Calculated properties

amorphous In-Ga-Zn oxide (In:Ga:Zn = 3:2:1), In atom (bonded to 6 O; 3.46 Å from the defect) at an O vacancy with two H 2.1 and 4.1 Å away (charge +2; as one H on metal and a hydroxyl; the missing O was bonded to 1 In and 2 Ga; the metals nearest to the vacant site are Ga at 2.4 Å, In at 2.5 Å, Ga at 2.6 Å, In at 3.2 Å and In at 3.3 Å)
functional: HSE06 on r2SCAN geometries
remark: such values missed their lab check, which had only other elements; a learned potential made the glass
quadrupole coupling C_Q of ¹¹⁵In: -330 MHz

a-In-Zn-O (cation ratio In:Zn = 1:5), In atom (bonded to 5 O; to 6 O without the defect; 2.47 Å from the defect) at an O vacancy (charge 0; the missing O was bonded to 2 In and 2 Zn; nearest metals In at 1.5 Å, Zn at 2.0 Å, In at 2.5 Å, Zn at 2.5 Å and Zn at 3.3 Å)
functional: LAK on r2SCAN geometries
remark: such values missed their lab check, which had only other elements; a learned potential made the glass; includes a lasting rearrangement of the glass
quadrupole coupling C_Q of ¹¹⁵In: -205 MHz

In-Ga-Zn oxide (amorphous, 3:1:1 metal atomic ratio), In atom (neighbours O at 2.06, 2.13, 2.13, 2.14 and 2.23 Å; nearest metal In at 3.14 Å; 2.22 Å from the defect) at an O vacancy (charge +2; the missing O was bonded to 2 In and 1 Ga; nearest metals Ga at 2.1 Å, In at 2.2 Å, In at 2.3 Å, In at 3.1 Å and Zn at 3.4 Å)
functional: r2SCAN meta-GGA
remark: such values missed their lab check, which had only other elements; a learned potential made the glass
quadrupole coupling C_Q of ¹¹⁵In: 296 MHz
field-gradient asymmetry η: 0.73

a-In-Zn-O (cation ratio In:Zn = 2:1), In atom (with a share of the trapped electrons; neighbours O at 2.15, 2.17, 2.19 and 2.33 Å; nearest metal In at 2.78 Å; 1.99 Å from the defect) at an O vacancy holding one H (charge -1; as H on metal; the missing O was bonded to 2 In and 1 Zn; nearest metals In at 1.4 Å, In at 2.0 Å, Zn at 3.1 Å, Zn at 3.2 Å and In at 3.7 Å)
functional: HSE06 on r2SCAN geometries
remark: such values missed their lab check, which had only other elements; a learned potential made the glass; metals trap two of the electrons, and in HSE06 such forms are almost never as stable as charge +1; includes a lasting rearrangement of the glass
quadrupole coupling C_Q of ¹¹⁵In: -324 MHz
field-gradient asymmetry η: 0.48

a-In-Zn-O (cation ratio In:Zn = 1:2), In atom (bonded to 6 O; 3.95 Å from the defect) at interstitial H (charge -1; as H on metal; nearest metals Zn at 1.8 Å, In at 1.9 Å, In at 2.3 Å, Zn at 2.8 Å and Zn at 3.2 Å)
functional: HSE06 on r2SCAN geometries
remark: such values missed their lab check, which had only other elements; a learned potential made the glass; usually not the lowest form at this charge; includes a lasting rearrangement of the glass
quadrupole coupling C_Q of ¹¹⁵In: -155 MHz

a-In-Ga-O (cation ratio In:Ga = 2:1), In atom (bonded to 6 O; 3.71 Å from the defect) at an O vacancy holding one H (charge -1; as H on metal; the missing O was bonded to 2 In and 2 Ga; nearest metals In at 1.6 Å, In at 2.0 Å, Ga at 2.2 Å, Ga at 3.0 Å and Ga at 3.3 Å)
functional: LAK on r2SCAN geometries
remark: such values missed their lab check, which had only other elements; a learned potential made the glass; it may ionize in a larger cell; metals trap two of the electrons, and in HSE06 such forms are almost never as stable as charge +1; includes a lasting rearrangement of the glass
quadrupole coupling C_Q of ¹¹⁵In: 128 MHz

amorphous In-Ga oxide (In:Ga = 1:1), In atom (bonded to 5 O; 3.51 Å from the defect) at interstitial H (charge -1; as a hydroxyl; nearest metals Ga at 2.3 Å, Ga at 2.6 Å, In at 2.6 Å, In at 2.9 Å and Ga at 3.1 Å)
functional: HSE06 on r2SCAN geometries
remark: such values missed their lab check, which had only other elements; a learned potential made the glass; metals trap two of the electrons, and in HSE06 such forms are almost never as stable as charge +1; includes a lasting rearrangement of the glass
quadrupole coupling C_Q of ¹¹⁵In: 281 MHz

In-Ga-Zn oxide (amorphous, 2:3:1 metal atomic ratio), In atom (bonded to 6 O; 2.34 Å from the defect) at interstitial H (charge -1; as a hydroxyl; nearest metals In at 2.3 Å, Ga at 2.5 Å, Ga at 2.6 Å, Ga at 2.7 Å and Zn at 3.0 Å)
functional: HSE06 on r2SCAN geometries
remark: such values missed their lab check, which had only other elements; a learned potential made the glass; metals trap two of the electrons, and in HSE06 such forms are almost never as stable as charge +1; includes a lasting rearrangement of the glass
quadrupole coupling C_Q of ¹¹⁵In: 120 MHz

a-In-Zn-O (cation ratio In:Zn = 1:1), In atom (bonded to 6 O; 3.76 Å from the defect) at an O vacancy with one H 4.6 Å away (charge -1; as H on metal; the missing O was bonded to 3 In and 1 Zn; the metals nearest to the vacant site are In at 1.7 Å, In at 2.3 Å, In at 2.5 Å, In at 2.5 Å and Zn at 3.5 Å)
functional: r2SCAN meta-GGA
remark: such values missed their lab check, which had only other elements; a learned potential made the glass; it may ionize in a larger cell; metals trap two of the electrons, and in HSE06 such forms are almost never as stable as charge +1
quadrupole coupling C_Q of ¹¹⁵In: 235 MHz
field-gradient asymmetry η: 0.50

In-Ga-Zn oxide (amorphous, 2:1:2 metal atomic ratio), In atom (bonded to 6 O; 3.70 Å from the defect) at an O vacancy with one H 2.9 Å away (charge -1; as H on metal; the missing O was bonded to 2 Ga and 1 Zn; the metals nearest to the vacant site are In at 2.1 Å, In at 2.1 Å, Zn at 2.2 Å, Zn at 3.3 Å and Ga at 3.4 Å)
functional: LAK on r2SCAN geometries
remark: such values missed their lab check, which had only other elements; a learned potential made the glass; it may ionize in a larger cell; metals trap two of the electrons, and in HSE06 such forms are almost never as stable as charge +1; includes a lasting rearrangement of the glass
quadrupole coupling C_Q of ¹¹⁵In: -186 MHz

a-In-Ga-O (cation ratio In:Ga = 3:1), In atom (bonded to 7 O at 2.15 to 2.46 Å), quenched structure 7, no defects
functional: r2SCAN with semicore states
remark: such values missed their lab check, which had only other elements; a learned potential made the glass
quadrupole coupling C_Q of ¹¹⁵In: 152 MHz

amorphous In-Ga oxide (In:Ga = 1:2), In atom (bonded to 5 O at 2.06 to 2.46 Å), defect-free, quenched sample 5
functional: LAK on r2SCAN geometries
remark: such values missed their lab check, which had only other elements; a learned potential made the glass
quadrupole coupling C_Q of ¹¹⁵In: -88 MHz

amorphous In2O3, In atom (bonded to 6 O at 2.09 to 2.54 Å) (the higher in coupling of 2 such), defect-free, quenched sample 5
functional: LAK on r2SCAN geometries
remark: such values missed their lab check, which had only other elements; a learned potential made the glass
quadrupole coupling C_Q of ¹¹⁵In: 280 MHz

a-In-Zn-O (cation ratio In:Zn = 5:1), In atom (bonded to 5 O at 2.06 to 2.25 Å), quenched structure 4, no defects
functional: r2SCAN with semicore states
remark: such values missed their lab check, which had only other elements; a learned potential made the glass
quadrupole coupling C_Q of ¹¹⁵In: -261 MHz

In-Ga-Zn oxide (amorphous, 2:1:1 metal atomic ratio), In atom (bonded to 5 O at 2.05 to 2.16 Å), quenched structure 8, no defects
functional: r2SCAN with semicore states
remark: such values missed their lab check, which had only other elements; a learned potential made the glass
quadrupole coupling C_Q of ¹¹⁵In: 224 MHz

In-Ga-Zn oxide (amorphous, 1:2:1 metal atomic ratio), In atom (bonded to 5 O; 3.80 Å from the defect) at an O vacancy (charge +2; the missing O was bonded to 1 In, 2 Ga and 1 Zn; nearest metals In at 2.2 Å, Ga at 2.3 Å, Ga at 2.3 Å, Zn at 2.4 Å and Ga at 3.2 Å)
functional: HSE06 on r2SCAN geometries
remark: such values missed their lab check, which had only other elements; a learned potential made the glass; includes a lasting rearrangement of the glass
quadrupole coupling C_Q of ¹¹⁵In: -102 MHz